Calculated properties

## tetragonal FeTi4 (I4/m), (100) slab, 14.1 Å film
r2SCAN meta-GGA results
vacuum work function: 3.76 eV

## Ba2Bi2O7 (Imma), Sr substituting for Ba (site 2 of 2), 1 in 8
PET-MAD-S 1.6 (machine-learned potential) results
energy of substitution: -0.05 eV